HfTiSn2S4Se4 (#1) / vdW-DF-cx (remark: doubtful: it includes the strain energy of another functional's geometry) / energy of mixing from TiSnS2Se2 and HfSnS2Se2 in the Cm structure 2.758 meV/atom